Computed values

rev-vdW-DF2 predicts that Sc(CH₃)I₂ adsorbed on the Al/Sc termination of Al₃Sc(111) has a length of the Sc–I bond in the adsorbed state of 2.88 angstrom.